First-principles data

Cu₃Hf₈Y₂Ca₃SrTe₆ in No. 139 by r2SCAN meta-GGA => enthalpy of formation -0.97 eV per atom
HgZn₃Te₄ (mercury zinc telluride) in No. 215 by r2SCAN meta-GGA => net spin moment 0.00 Bohr magnetons per atom
lanthanum disilicide(112̄0) in No. 191 by r²SCAN+rVV10 => workfunction 3.56 eV
TlRh3O6 in Cmcm by r2SCAN meta-GGA => bulk modulus K 61 GPa
PdNb₈Si₂Sb₄ in No. 121 by r2SCAN meta-GGA => bulk modulus K 159 GPa
In₂Cu₂Tl₃LiNa₂S₁₀ in No. 5 by r2SCAN meta-GGA => calculated energy band gap 0.42 eV
Bi₃LaTeO₈ in No. 8 by r2SCAN meta-GGA => enthalpy of formation -1.66 eV per atom
PbSb2Te4 in R-3m by r²SCAN+rVV10 => calculated energy band gap 0.47 eV
Zr₃NiSi₃ (zirconium nickel silicide) in No. 12, (001)-oriented surface, spin polarisation off by r2SCAN meta-GGA => workfunction 3.75 eV
KBa₂AlO₄ (potassium barium aluminum oxide) in No. 198 by r2SCAN meta-GGA => density 4.75 g cm⁻³, signed distance to the hull of all other phases (positive above) 31 meV per atom, crystal binding energy relative to isolated atoms 5.24 eV per atom
BaPdAl intermetallic in No. 198, (110)-oriented surface by r2SCAN meta-GGA => surface formation energy 0.68 J/m^2
Cr2Zr2TiO12 in P-1 by r2SCAN meta-GGA => average volume per atom 13.1 Å³/atom
Be₃Ba₄SiO₆N₂(100) in No. 12 by band alignment in G0W0 (on r²SCAN's bands) => ionisation energy of the most stable surface (G₀W₀) 2.43 eV, G0W0 electron affinity -2.08 eV
HfCs₂I₄Br₂ in No. 44 by HSE06 hybrid DFT => calculated energy band gap 3.09 eV
Sr₂IrAl intermetallic in No. 160 by r²SCAN+rVV10 => net spin moment 0.00 Bohr magnetons per atom
Ba₃LaPd₄ intermetallic in No. 11 by r2SCAN meta-GGA => enthalpy of formation -0.64 eV per atom
RbInTe₂ (rubidium indium telluride) in No. 15, (110)-oriented surface by r²SCAN+rVV10 => surface formation energy 0.32 J/m^2
Cs2Ta2Te3Se3 in C2 by r²SCAN+rVV10 => net spin moment 0.00 Bohr magnetons per atom
Ag₂Rb₄H₃I₄F₅(023̄) in No. 1 by r²SCAN+rVV10 => surface formation energy 0.24 J/m^2
PtZn₃Eu₄Ba₄O₁₅(0001) in No. 186 by r2SCAN meta-GGA (remark: may be polar) => surface formation energy 0.97 J/m^2
InBrF2 in Imma, (110) surface by r²SCAN+rVV10 (remark: about 0.4 eV less on a face of like energy) => ionization potential (semilocal DFT) 7.40 eV, EA (semi-local DFT) 6.39 eV
FeAlB (iron aluminum boride) in No. 63, (010)-oriented surface by r2SCAN meta-GGA => workfunction 4.01 eV
Cs₂SnTe₄ (cesium tin telluride) in No. 12 by r²SCAN+rVV10 => density 4.72 g cm⁻³, crystal binding energy relative to isolated atoms 2.89 eV per atom; vs measured: Cs2SnTe4 (orthorhombic): density 5.04 g/cm³ (single crystal, calculated from lattice parameters, X-ray)
Ni₂In₂O₇ (nickel indium oxide) in No. 227 by r²SCAN+U => enthalpy of formation -1.29 eV per atom